Li4Mn3Ti3Sn2O16 in Cm by r2SCAN+U -> μ_0M_s 0.19 T
V2CrMn in P4/mmm by r2SCAN meta-GGA -> μ_0M_s 0.15 T, P(EF) -63 %
Ni7Pd in Fm-3m by r2SCAN meta-GGA -> μ_0M_s 0.73 T, P(EF) -77 %
NiIrVS4 in Imma by r2SCAN meta-GGA -> μ_0M_s 0.034 T, P(EF) 28 %
Ti2ZnGa in Fm-3m by r2SCAN meta-GGA -> μ_0M_s 0.16 T, P(EF) 41 %
CoNi4Al5 in P4/mmm by r2SCAN meta-GGA -> μ_0M_s 0.064 T, P(EF) 8 %
V2Co9Pd in P4/mmm by r2SCAN meta-GGA -> μ_0M_s 0.89 T, P(EF) -80 %
CdCr2Se3S in Imm2 by r2SCAN meta-GGA -> μ_0M_s 0.46 T